Simulation summary

ordered GeBr1.5Cl0.5 [P2_1, no. 4]
functional: optB86b-vdW
magnetic moment: 0.00 μB/atom

Ni2KSe2 [I4/mmm, no. 139]
functional: r2SCAN+rVV10
magnetic moment: 0.46 μB/atom

CoBaP2 [Cmcm, no. 63]
functional: r2SCAN
magnetic moment: 0.00 μB/atom

Ir3Nb3As4 [R3m, no. 160]
functional: r2SCAN
magnetic moment: 0.00 μB/atom

lithium superoxide [C2/m, no. 12]
functional: optB86b-vdW
magnetic moment: 0.00 μB/atom

Rb2LiAlH6 [Fm-3m]
functional: r2SCAN+rVV10
magnetic moment: 0.00 μB/atom

MgTi2O2 [R-3m]
functional: r2SCAN
magnetic moment: 0.00 μB/atom

SrBF6H [P2, no. 3]
functional: r2SCAN
magnetic moment: 0.00 μB/atom

Cs3P2F12I [R-3c, no. 167]
functional: r2SCAN
magnetic moment: 0.00 μB/atom

ordered CsI2.5Br0.5 [R3m, no. 160]
functional: r2SCAN+rVV10
magnetic moment: 0.00 μB/atom

pyrite-type MgSe2
functional: r2SCAN+rVV10
magnetic moment: 0.00 μB/atom

CoVP2 [P6_3/mmc, no. 194]
functional: r2SCAN
magnetic moment: 0.00 μB/atom